Task: estimate the PBE+U result for Sr2HfMnO6 [Fm-3m].
Answer: atomic volume 12.6 Å³ per atom

Task: estimate the DFT-LDA result for Zn3InGaO6 [R3m].
Answer: ΔHf -1.80 eV atom⁻¹

Task: estimate the DFT (PBEsol) result for Fe4N [Pm-3m].
Answer: density ρ 7.782 g/cm³, average distance from each atom to its closest neighbor 2.003 Å, a-axis lattice constant 3.700 Å and mean first-shell distance at the Fe site 2.361 Å
When it is measured, the density is 7212 kg/m³, or 7.212 g/cm³ (E2_1 cubic) and a = 3.8 Å (γ' (cubic)).

Task: estimate the PBE+U result for La2FeAlO6 [Fm-3m].
Answer: calculated VBM–CBM gap 2.39 eV